Simulation summary

With r2SCAN+rVV10, we obtain for charge-compensated Gd-doped tetragonal ZrO2 (P42/nmc) with Gd on 6.25% of cation sites and vacancies on 1.56% of O sites (coherent with the (111) plane of the polar phase at 0% biaxial strain, in its own most stable orientation, one SQS supercell (Zr30Gd2O63)) a mean Bader charge of Gd of 2.22 e, a mean Bader charge of Zr of 2.69 e and a mean Bader charge of O of -1.35 e.
Calculations on shear displacement of 1/2[1-10] across the (111) slip plane in BAs (boron arsenide) (F-43m) (shuffle set, free-electron concentration of 2×10²⁰ cm⁻³) with PBEsol on r2SCAN geometries (remark: not checked against measurements) yield a unstable stacking fault energy (also relaxed sideways) of 2636 mJ/m².
Calculations on the gas-phase dissociative ionization e⁻ + Si2H5(NiPr2) → SiH3SiH2N(CH(CH3)2)CHCH3⁺ + CH3 + 2 e⁻ (parent molecule: (diisopropylamino)disilane) with r2SCAN-D4//ωB97X-D3(BJ) (remark: not checked against measurements) yield a thermochemical threshold energy at 0 K of 8.22 eV.
With optB88-vdW//rev-vdW-DF2, we obtain for the reaction CH2C(CH2)NC(CH3)NCCH2* → CH3C(N)NC(CH2)CH2* + CH2C* on Ni-terminated δ-Ni2Si(100) (axes b < a < c) (remark: not checked against measurements) a reaction energy (each species adsorbed separately) of -0.04 eV.
With B2GP-PLYP-D3(BJ)//ωB97X-D3(BJ), we obtain for gas-phase negative ion formation via e⁻ + NF2Cl → NF2 + Cl⁻ (remark: not checked against measurements) a thermochemical threshold energy at 0 K of -2.19 eV.
Calculations on an O vacancy with added H near the interface of amorphous HfO2 on amorphous InGaZnO4 (1.1 Å into the amorphous HfO2 from interface 1) with HISS (remark: one site in one model; a nearby site is lower; a lower state of another sort isn't counted; a lower structure may be missing; the passivant doesn't stay bonded at the defect; includes a wider rearrangement of the stack; not checked against measurements) yield a binding energy (positive if bound) relative to a free H atom (Fermi level at the VBM of amorphous InGaZnO4) of 8.78 eV, a binding energy (positive if bound) relative to a free H atom (Fermi level at mid-gap of amorphous InGaZnO4) of 7.01 eV and a binding energy (positive if bound) relative to a free H atom (Fermi level at the CBM of amorphous InGaZnO4) of 5.23 eV.
With r2SCAN-D4//rev-vdW-DF2, we obtain for solid Si8H8O12 (SMILES O1[SiH]2O[SiH]3O[SiH]4O[SiH]1O[SiH]1O[SiH](O2)O[SiH](O3)O[SiH](O4)O1) (molecular crystal, space group R-3, 1 formula unit per primitive cell) (remark: the same calculation in rev-vdW-DF2 missed its lab check on differences between like compounds; melting and decomposition are ignored) a log10 of the vapor pressure in Pa (25 °C) of -5.1, a log10 of the vapor pressure in Pa (125 °C) of 0.0, a log10 of the vapor pressure in Pa (175 °C) of 1.7, a log10 of the vapor pressure in Pa (225 °C) of 3.0 and a sublimation temperature at a vapor pressure of 1 Torr of 463 K.
With r²SCAN, we obtain for an In atom (bonded to 6 O; 3.91 Å from the defect) at an O vacancy (charge 0; the missing O was bonded to 2 In and 2 Zn; nearest metals Zn at 1.6 Å, In at 1.9 Å, In at 2.2 Å, Zn at 2.4 Å and In at 3.5 Å) in amorphous In-Ga-Zn oxide (In:Ga:Zn = 2:1:1) (remark: such values missed their lab check, which had only other elements; a learned potential made the glass; the sign means little, as η is near 1) a quadrupole coupling C_Q of ¹¹⁵In of 227 MHz and a field-gradient asymmetry η of 1.
With PBE0-D3(BJ)/SMD//B3LYP-D4, we obtain for the aqueous cleavage of the Si-Si bond of Si(GeH3)2(OH)-SiH3 (a cluster model of SiGe) by HF (3 further explicit waters, etchant at 1 mol/L, associative path) (remark: this method missed its lab check) a Gibbs energy barrier at 25 °C (largest rise from the reactants or any minimum reached first) of 99.2 kJ/mol and a log10 of the Eyring rate per bond in s⁻¹ (25 °C, 1 mol/L of etchant) of -4.6.
Calculations on gaseous LuCl2⁺ (singlet, cation of: lutetium dichloride) with ωB97X-D3(BJ) yield a harmonic wavenumber (mode 1 of 3 in ascending order) of 83 cm-1, a harmonic wavenumber (mode 2 of 3 in ascending order) of 414 cm-1 and a harmonic wavenumber (mode 3 of 3 in ascending order) of 418 cm-1.
With CCSD(T)//ωB97X-D3(BJ), we obtain for the reaction PtO2(g) + e⁻ → PtO⁺(g) + O(g) + 2e⁻ (remark: not checked against measurements; a large triples correction) a thermochemical threshold energy at 0 K of 15.13 eV.
Calculations on 1:1 complex formation in water (Ge(OH)4 + C2H2O4 ⇄ Ge(C2O4)(OH)2(H2O)2) (ligand, in any protonation state: oxalate) with PBE0-D3(BJ)/SMD//B3LYP-D4 with 12 explicit outer waters (remark: not checked against measurements, and ωB97M-V/SMD's mean absolute error on binding constants is 1.8 log units) yield a log10 of the equilibrium constant at 25 °C of 2.6.
With r2SCAN-D4/SMD//B3LYP-D4, we obtain for Ge-Ge bond cleavage by F⁻ in the germanium cluster model Ge(GeH3)F2-GeH3 in water (plus 3 explicit H2O, etchant conc. 1 M, proceeding associatively) (remark: this method missed its lab check; the change with temperature is unreliable; B3LYP-D4 and ωB97M-V disagree, so the saddle may be misplaced; ωB97M-V's barriers for Ge and SiGe are far above those from measured etch rates) a log10 of the Eyring rate per bond in s⁻¹ (80 °C, 1 mol/L of etchant) of -6.1.
Calculations on an O atom (bonded to 3 In and 1 Zn; to 3 In and 2 Zn without the defect; 3.04 Å from the defect) at interstitial H (charge +1; as a hydroxyl; nearest metals Zn at 2.4 Å, Zn at 2.4 Å, Zn at 2.5 Å, Zn at 2.9 Å and Zn at 2.9 Å) in amorphous oxide of In and Zn in the atomic ratio 1:3 with r²SCAN (remark: not checked against measurements; a learned potential made the glass; without the cell's charged background, about 0.2 eV higher per unit of positive charge; with the core hole its sign may differ) yield an initial-state O 1s binding-energy shift (relative to its element's mean in the defect-free film) of -0.30 eV and an initial-state O 1s binding-energy shift (relative to the same atom without the defect) of -0.24 eV.
With GGA-PBEsol, we obtain for boron-doped AlN, hexagonal BN-like polymorph with planarity enforced, 4.17% cation-site doping (+2% biaxial strain relative to the wurtzite phase's (0001) plane, one Al46B2N48 SQS cell) (remark: the same calculation in HSE06 missed its lab check) a calculated band gap (counting any defect levels) of 3.23 eV.
With ωB97X-D3(BJ), we obtain for gaseous Si(NMe2)2⁺ (doublet, cation of: bis(dimethylamido)silicon) a zero-point energy of 4.564 eV.
With LDA on r2SCAN+rVV10 geometries, we obtain for a free-standing (111) film of 4 cation layers cut from cubic (Fm-3m) HfO2 (bare, held to its symmetry) (remark: not checked against measurements; keeps its phase only while its symmetry is held) a surface energy (mean of both faces) of 1.30 J/m2, an energy relative to the bulk monoclinic (P21/c) phase of 611.9 meV per cation and a magnitude of the difference between its faces' vacuum levels of 0.00 eV.
With ωB97M-V//ωB97X-D3(BJ), we obtain for the dissociative attachment of a free electron to CF3CN (gas phase, products CF3C⁻ and N) (parent molecule: trifluoroacetonitrile) (remark: not checked against measurements) a thermochemical threshold energy at 0 K of 6.68 eV.
With ωB97X-D3(BJ), we obtain for gaseous GeMe3(OH)⁺ (doublet, cation of: hydroxytrimethylgermane) a shortest Ge-C distance (center to ligand) of 1.913 Å, a longest Ge-C distance (center to ligand) of 2.297 Å, a Ge-O distance of 1.738 Å, a smallest C-Ge-C angle of 99 degrees, a largest C-Ge-C angle of 127 degrees and a smallest C-Ge-O angle of 96 degrees.
With scalar-relativistic r2SCAN, we obtain for an isolated pair of neutral N and Re atoms (lowest electronic state found) an energy of the next electron configuration found above the lowest (1.1 Å apart) of 0.53 eV, an energy of the next electron configuration found above the lowest (1.2 Å apart) of 0.11 eV, an energy of the next electron configuration found above the lowest (1.3 Å apart) of 0.17 eV, an energy of the next electron configuration found above the lowest (1.4 Å apart) of 0.33 eV and an energy of the next electron configuration found above the lowest (1.5 Å apart) of 0.42 eV.
With LAK + Landauer transport, we obtain for the Ti-terminated C49 TiSi2(010) / 8 O atoms per nm² / Si2-terminated C49 TiSi2(010) junction (stack given from the bottom upwards, close-packed rows aligned) (remark: the same calculation in r2SCAN missed its lab check on sharp joins of pure metals; an idealized interface; may not be converged; a lower structure may exist) a specific resistance of 12.3 fΩ m², a mean electron reflection probability of 72.3 % and a Landauer conductance per area of 0.05873 ×10¹⁵ S/m².
With r2SCAN+rVV10, we obtain for tBuCOOH adsorbed on TiN(111), with a full layer of NH in the places of the next N (1.08 intact molecules per nm²) (remark: an idealized termination) a net Bader charge on the adsorbate of -0.04 e and a work function change on adsorption of 0.11 eV.
With r²SCAN, we obtain for yttrium-doped wurtzite Al0.67Sc0.33N (8.33% of cation sites) (stress-free, Al28Sc16Y4N48 SQS supercell, one configuration) (remark: the same calculation in r2SCAN+rVV10 missed its lab check) an electromechanical coupling kt² of 20.5 %.
With HSE, we obtain for V_O with added F near the a-Al2O3/a-In3GaZn2O8 interface (0.4 angstroms inside the In3GaZn2O8 (amorphous) from interface 1) (remark: one site in one model; shallow levels aren't counted) a stable charge across the gap of amorphous In3GaZn2O8 of 1 e.
Calculations on an intermediate in the gas-phase ligand metathesis SnCl2 + Al(CH3)3 → Sn(CH3)Cl + Al(CH3)2Cl (total spin 0, having both the existing and the new bonds) with PBE0-D3(BJ)//ωB97X-D3(BJ) (remark: not checked against measurements) yield an enthalpy at 298 K relative to the separated reactants of -89.8 kJ/mol.
Calculations on an O atom (bonded to 1 In and 3 Ga; 3.44 Å from the defect) at interstitial H (charge -1; as H on metal; nearest metals In at 1.9 Å, In at 2.0 Å, Ga at 2.6 Å, In at 2.9 Å and Ga at 3.4 Å) in amorphous oxide of In and Ga in the atomic ratio 1:1 with r²SCAN (remark: such values missed their lab check; a learned potential made the glass; usually not the lowest form at this charge; includes a lasting rearrangement of the glass) yield a quadrupole coupling C_Q of ¹⁷O of -2.10 MHz and a field-gradient asymmetry η of 0.78.
With r2SCAN+rVV10, we obtain for aniline adsorbed on GaN(0001) with 3/4 ML OH and 1/4 ML H2O on the top-layer Ga atoms (simulation cell cross-section 1.05 nm²) (remark: the polar slab has an unscreened field; the slab has a lower form) a shortest distance from the molecule's N to the surface's H of 1.82 Å, a shortest distance from the molecule's H to the surface's O of 2.10 Å and a net Bader charge of the adsorbed molecule of 0.06 e.
Calculations on a substrate-free film of 6 cation layers cut parallel to (10-10) from a wurtzite-type ZnO crystal (P63mc) (bare surfaces) with r2SCAN on r2SCAN+rVV10 geometries (remark: not checked against measurements) yield a surface energy (mean of both faces) of 1.12 J/m2, an energy relative to the bulk wurtzite (P63mc) phase of 195.3 meV per cation and a magnitude of the difference between its faces' vacuum levels of 0.01 eV.
With rev-vdW-DF2//r2SCAN+rVV10, we obtain for (2,4-dimethylpentadienyl)(ethylcyclopentadienyl)ruthenium adsorbed on a full inhibitor layer of aniline (bound by aniline → C6H6N* + ½ H2; 1.9 per nm²) on bare Ru(0001) (1.57 nm² cell) (remark: not checked against measurements) a molecular adsorption energy (negative if bound) of -0.90 eV.
Calculations on a slab model of the antipolar orthorhombic Pbca Hf0.5Zr0.5O2 (001) surface (free-standing, 6 cation layers) (indexed using lattice parameters 10.0, 5.2 and 5.1 Å, alternating planes of hafnium and zirconium, uptake of 5 H2O per 53 Å² cell on each face) with PBEsol on r2SCAN+rVV10 geometries (remark: not checked against measurements; some molecules are loosely bound and turn easily; sensitive to the arrangement of H) yield a magnitude of the difference between its faces' vacuum levels of 0.01 eV.
Calculations on Lu/Ta co-doped tetragonal HfO2 (P42/nmc) with 12.5% Lu and 12.5% Ta on the cation sites (stress-free, Hf24Lu4Ta4O64 SQS supercell, one configuration) with HSE (remark: not checked against measurements; the tetragonal cell is distorted, and is tetragonal only on average) yield a calculated band gap (counting any defect levels) of 5.42 eV.
Calculations on interstitial H (charge +1; 7.3 Å into the Si from the interface; nearest its centre are H at 0.0 Å, Si at 1.6 Å and Si at 1.6 Å) in a stack of SiO2/Si(001) (model 2) with PBEsol on HSE06 geometries (remark: atoms' shifts narrowly missed their lab check; one small model of the interface) yield an initial-state Si 2p binding-energy shift caused by the defect (mean over 2 atoms 3.7 Å from the defect's centre) of 0.32 eV, an initial-state Si 2p binding-energy shift caused by the defect (mean over 2 atoms 3.8 Å from the defect's centre) of 0.32 eV, an initial-state Si 2p binding-energy shift caused by the defect (one atom 3.9 Å from the defect's centre) of 0.33 eV, an initial-state Si 2p binding-energy shift caused by the defect (one atom 4.0 Å from the defect's centre) of 0.33 eV and an initial-state Si 2p binding-energy shift caused by the defect (mean over 2 atoms 4.1 Å from the defect's centre) of 0.30 eV.